DFT results

- pristine cobalt (0001) substrate, surface Co atom (bonded to 9 Co, and to C of the adsorbate; 0.1 Å above the adsorbate-free surface's top heavy atom; one of 2 alike) beside intact adsorbed aniline, coverage 1.19 per nm²: RPBE ΔSCF on r²SCAN+rVV10 geometries (remark: its lab check passed, but had no case like this; its calibration, in a metal, may not carry over; about the mean of a spin-split line) core-level Co 2p3/2 binding energy (from the Fermi level, calibrated to one measured line) 778.17 eV